Q: What does r2SCAN with HSE06's shift give for amorphous Ta55Ti45 oxide (remark: a learned potential made the glass)?
A: The calculated Tauc gap is 4.23 eV and the refractive index at 633 nm is 2.253.

Task: estimate the r2SCAN with HSE06's shift result for amorphous Zn55Ge30W15 oxide (remark: a learned potential made the glass).
Answer: calculated Tauc gap 3.89 eV and refractive index at 633 nm 1.897

Task: estimate the r2SCAN with HSE06's shift result for a-Hf0.52Lu0.43Zr0.05O1.785 (remark: a learned potential made the glass).
Answer: calculated Tauc gap 5.41 eV and refractive index at 633 nm 2.031

Task: estimate the r2SCAN with HSE06's shift result for a-Zr0.5Bi0.31Ti0.19O1.845 (remark: a learned potential made the glass).
Answer: calculated Tauc gap 3.88 eV and refractive index at 633 nm 2.302

Q: What does r2SCAN with HSE06's shift give for amorphous Si59Al27Ca14 oxide (remark: a learned potential made the glass)?
A: The calculated Tauc gap is 6.65 eV and the refractive index at 633 nm is 1.544.

Task: estimate the r2SCAN with HSE06's shift result for a-Si0.59B0.31P0.1O1.895 (remark: a learned potential made the glass).
Answer: calculated Tauc gap 8.21 eV and refractive index at 633 nm 1.460

Q: What does r2SCAN with HSE06's shift give for amorphous silicon aluminum yttrium oxynitride (Al/(Si+Al+Y) = 0.3, Y/(Si+Al+Y) = 0.13, N/(N+O) = 0.15) (remark: a learned potential made the glass)?
A: The calculated Tauc gap is 5.43 eV and the refractive index at 633 nm is 1.683.

Q: What does r2SCAN with HSE06's shift give for a-La0.54Nb0.36Y0.1O1.86 (remark: a learned potential made the glass)?
A: The calculated Tauc gap is 4.63 eV and the refractive index at 633 nm is 2.118.

Q: What does r2SCAN with HSE06's shift give for a-Hf0.58Lu0.42O1.79 (remark: a learned potential made the glass)?
A: The calculated Tauc gap is 5.45 eV and the refractive index at 633 nm is 2.056.

Q: What does r2SCAN with HSE06's shift give for amorphous silicon boron oxynitride (B/(Si+B) = 0.06, N/(N+O) = 0.45) (remark: a learned potential made the glass)?
A: The calculated Tauc gap is 5.23 eV and the refractive index at 633 nm is 1.712.

Task: estimate the r2SCAN with HSE06's shift result for a-Si0.5Bi0.39Hf0.11O1.805 (remark: a learned potential made the glass).
Answer: calculated Tauc gap 4.36 eV and refractive index at 633 nm 1.929

Task: estimate the r2SCAN with HSE06's shift result for a-Ti0.58Nb0.24Bi0.18O2.03 (remark: a learned potential made the glass).
Answer: calculated Tauc gap 3.80 eV and refractive index at 633 nm 2.403